DFT results

α-cristobalite SiO2(101) with 4.9 single silanols per nm², band of the Si-O stretch of OH bonded to Hf and Si (one mode per cell) at the reacting site before the step O-HfBr3* + H → O-HfBr2* + HBr (earlier: HfBr4 binds at O-H and loses Br as HBr), 1.6 nm² cell
functional: GGA-PBEsol
remark: such values missed their lab check in r2SCAN+rVV10; less sure, as it couples to atoms that were held
harm. freq.: 802 cm-1